a-Hf0.63Al0.37O0.726N0.726 was studied in r2SCAN+rVV10 (remark: a learned potential made the glass), where its density equals 7.944 g/cm³, its Young's modulus equals 170 GPa, its mean coordination of the cations equals 5.17, its mean bond length equals 2.044 Å and its formation energy equals -2.51 eV/atom.